DFT results

When the reaction C2H2(g) → C2H2* (addition to dangling bonds; one C atom bonds to each site) at neighbouring atoms of two dimers in one row (bare Ge and bare Ge) on clean Ge(001) 2×1 (2.56 nm² cell) is calculated with transition-state theory on HSE06-D3(BJ)//r²SCAN+rVV10 (remark: r2SCAN+rVV10 missed its lab check on barriers), the base-10 logarithm of the per-site rate (s⁻¹, per free site) of barrier crossing from the gas at 1 Torr and 300 °C is -1.7, the base-10 logarithm of the per-site rate (s⁻¹, per free site) of barrier crossing from the gas at 1 Torr and 400 °C is -1.2, the base-10 logarithm of the per-site rate (s⁻¹, per free site) of barrier crossing from the gas at 1 Torr and 500 °C is -0.7, the base-10 logarithm of the rate constant (s⁻¹) at 300 °C, with the adsorbed state as the initial state is 3.1, the base-10 logarithm of the rate constant (s⁻¹) at 400 °C, with the adsorbed state as the initial state is 4.3 and the base-10 logarithm of the rate constant (s⁻¹) at 500 °C, with the adsorbed state as the initial state is 5.2.

We ran PBE0-D3(BJ)//ωB97X-D3(BJ) on the gas-phase ion-pair formation e⁻ + GeCl2(CO) → GeCl2⁻ + CO⁺ + e⁻ (remark: not checked against measurements) and found that its thermochemical threshold at 0 K is 12.66 eV.